Calculated properties

When atomic N adsorbed on α-cristobalite SiO2(101) with 4.9 Si-H per nm² (coverage 0.61 per nm², reacted: NH (with H from the surface, on Si)) is calculated with RPBE-D3//r2SCAN+rVV10 (remark: not checked against measurements; other products may be lower), the energy of reactive adsorption from the gas phase, negative for exothermic adsorption is -3.69 eV.
When O3 adsorbed on bare Ge(111), with adatoms and rest atoms (2×2) (coverage 0.60 per nm², reacted: split into O2 (on Ge) and O (on Ge), 1 O-O bond opened) is calculated with ωB97M-V//r2SCAN+rVV10 (remark: the same calculation in r2SCAN+rVV10 missed its lab check; other products may be lower), the energy of reactive adsorption from the gas phase, negative for exothermic adsorption is -7.34 eV.
We ran rev-vdW-DF2//r2SCAN+rVV10 on ZrCl4 on GaAs(110) with full OH coverage of the top Ga atoms and full H coverage of the top As atoms (one per atom) (coverage 0.74 per nm², reacted: split into ZrCl3 (on O) and Cl (on Ga), 1 Zr-Cl bond opened) (remark: not checked against measurements; the surface is metastable, as it has a lower form; other products may be lower) and found that its energy of reactive adsorption from the gas phase, negative for exothermic adsorption is -1.80 eV.